Computed values

1. V2Rh9Ir (P4/mmm, No. 123): r2SCAN states at the Fermi level per eV per atom of its element (V 3d) 1.06, states at the Fermi level per eV per atom of its element (Rh 4d) 0.77, states at the Fermi level per eV per atom of its element (Ir 5d) 1.92
2. CaGeSiO5 (C2/c, No. 15): r2SCAN bulk modulus 157 GPa
3. Hf4RhGa (I422): r2SCAN mean Bader charge (Hf) 0.83 e, mean Bader charge (Rh) -1.91 e, mean Bader charge (Ga) -1.42 e
4. Na3FeSiO4(CO3) (P21/m, No. 11): r2SCAN+U calculated least direct gap 3.02 eV
5. hexagonal LiBH4 (P63mc): r2SCAN volume 9.1 Å³ per atom
6. La2Ni2Ga3 (C2/m): r2SCAN reflectance (450 nm) 50 %, reflectance (550 nm) 56 %, reflectance (633 nm) 55 %, reflectance (650 nm) 55 %
7. Si(NH3)2F4 (P21/c, No. 14): r2SCAN+rVV10 electron mass (at 5° from [101]) 0.54 m_e, electron mass (at 18° from [10−1]) 0.58 m_e, electron mass (along b) 0.59 m_e
8. LaMg9Al2 (I41/amd, No. 141): r2SCAN states at the Fermi level per eV per atom of its element (La 5d) 1.72, states at the Fermi level per eV per atom of its element (La 4f) 0.14, states at the Fermi level per eV per atom of its element (Al 3p) 0.44
9. NaBa3NbS6 (R-3c, No. 167): r2SCAN+rVV10 field gradient Vzz (S) 2.30 ×10²¹ V/m², field gradient's asymmetry (S) 0.41, quadrupole coupling size (S) 3.86 MHz, highest NQR line (S) 1.98 MHz
10. ZrP2S6 (P42/m): HSE06 calculated band gap 2.50 eV
11. FrAmO2 (P63/mmc, No. 194): r2SCAN magnetisation 0.85 T, spin polarisation at Fermi level 100 %
12. MgGa5 (P-62m): r2SCAN states at the Fermi level per eV per atom of its element (Ga 4s) 0.12, states at the Fermi level per eV per atom of its element (Ga 4p) 0.30
13. Pt6GaSn (I-42m, No. 121): r2SCAN unscreened plasma energy of free electrons 2.89 eV, lowest plasmon 22.88 eV, sunlight absorbed by an opaque piece 41 %, daylight through a 10 nm film 10 %, width of hyperbolic range 0.00 eV, mean interband ε2 from 800 to 2500 nm 25
14. Y2CuAl (Amm2, No. 38): r2SCAN magnetisation 0.076 T, spin polarisation at Fermi level 28 %
15. Ca2PaRh2 (C2/c, No. 15): r2SCAN colour CIELAB (L*) 73, colour CIELAB (a*) 6, colour CIELAB (b*) -1, colour CIELAB (C*) 6
16. BaCu2Si2O7 (Pnma, No. 62): r2SCAN shifted to the HSE06 gap onset of direct absorption at 1 per μm 4.24 eV, calculated onset above band gap 0.00 eV, onset of direct absorption at 10 per μm 4.27 eV, direct absorption at 589 nm 0.00 per μm, efficiency of an ideal solar cell 0.5 μm thick by direct absorption 0.0 %
17. K4Tb3YS8 (R-3m, No. 166): r2SCAN+rVV10 shifted to the HSE06 gap refractive index at 589 nm (across c) 2.30, refractive index at 589 nm (along c) 2.17
18. Sn3GeS6 (P21/m, No. 11): r2SCAN+rVV10 electrons per atom (filled shells, S 3p) 4.5, band centre from the valence band top (filled shells, S 3p) -3.13 eV
19. Rh5Ir3 (Pmm2, No. 25): r2SCAN interband ε2 (0.5 eV) 148, interband ε2 (0.75 eV) 77, interband ε2 (1 eV) 54, interband ε2 (1.25 eV) 48, interband ε2 (1.5 eV) 47, interband ε2 (2 eV) 35
20. La6GeSe2S3 (C2/m, No. 12): r2SCAN+rVV10 interband ε2 (3 eV) 4.5, interband ε2 (5 eV) 6.3
21. CsNaSbCl6 (P312, No. 149): r2SCAN+rVV10 shifted to the HSE06 gap refractive index at 589 nm (across c) 1.80, refractive index at 589 nm (along c) 1.78
22. NaLiPbCl4 (Imma): r2SCAN+rVV10 quadrupole coupling size (Li) 0.051 MHz, highest NQR line (Li) 0.028 MHz, field gradient Vzz (Pb) -7.14 ×10²¹ V/m², field gradient's asymmetry (Pb) 0.04
23. K2Sc2SnSe6 (C2/m, No. 12): r2SCAN+rVV10 electron density of states mass 1.8 m_e, effective density of conduction states at 300 K 5.9e+19 per cm³, distance to the next conduction band 1.38 eV, hole mass 0.89 m_e, hole density of states mass 2.0 m_e, effective density of valence states at 300 K 7.3e+19 per cm³
24. fluorite-type plutonium dihydride: r2SCAN bulk modulus 70 GPa
25. Hf2RuSi2 (C2/m, No. 12), 99Ru Mössbauer spectrum: r2SCAN isomer shift against Ru metal (Ru) -0.20 mm/s, quadrupole coupling (Ru) 0.35 mm/s, field gradient Vzz (Ru) 4.56 ×10²¹ V/m², field gradient's asymmetry (Ru) 0.10
26. K2Cu2SeS (Amm2): r2SCAN + spin-orbit coupling valence spin splitting 0.00 meV, valence spin splitting coefficient α 0.06 eV Å, conduction spin splitting 0.00 meV
27. Ba2Zn (I4/mmm, No. 139): r2SCAN+rVV10 interband ε2 (0.5 eV) 24, interband ε2 (0.75 eV) 26, interband ε2 (1 eV) 24, interband ε2 (1.25 eV) 20, interband ε2 (1.5 eV) 17, interband ε2 (2 eV) 8.8
28. Pu3CSb (Pm-3m): r2SCAN mean Bader charge (Pu) 1.15 e, mean Bader charge (C) -1.83 e, mean Bader charge (Sb) -1.62 e
29. stillwellite-(Ce) (CeSiBO5): r2SCAN+U gap slope with pressure -2.6 meV/GPa, calculated gap slope with log volume 0.40 eV, calculated least direct gap slope with log volume 0.40 eV, log moment slope with log volume 0.05, hydrostatic bulk modulus 155 GPa
30. Ag2Au5Al (Pbam): r2SCAN states at the Fermi level per eV per atom of its element (Ag 4d) 0.056, states at the Fermi level per eV per atom of its element (Au 5d) 0.082, states at the Fermi level per eV per atom of its element (Al 3p) 0.45
31. NbNi9Sn2 (P4/mmm, No. 123): r2SCAN permittivity at 633 nm (ε1) -7.2, permittivity at 633 nm (ε2) 26
32. Hf2ZrCoIr2Al3 (Amm2): r2SCAN states at the Fermi level 0.48 per eV per atom